{"formula": "an In vacancy with added H near the interface of amorphous HfO2 on amorphous In3GaZn2O8", "case": "3.2 Å into the amorphous In3GaZn2O8 from interface 1", "xc": "HSE", "remark": "one site in one model; includes a wider rearrangement of the stack; a broken-symmetry spin state; not checked against measurements", "Eb (positive if bound) vs. interstitial H 6.3 Å into amorphous In3GaZn2O8, EF at the valence band maximum of amorphous In3GaZn2O8 [eV]": -0.22}